DFT results

cubic Mn8C [Fm-3m, no. 225] | r²SCAN (remark: doubtful) | formation enthalpy: -0.03 eV atom⁻¹
monoclinic Pb2Hf2ZrO8 [C2/m, no. 12] | MACE-MPA-0 (machine-learned potential) | formation enthalpy: -2.88 eV atom⁻¹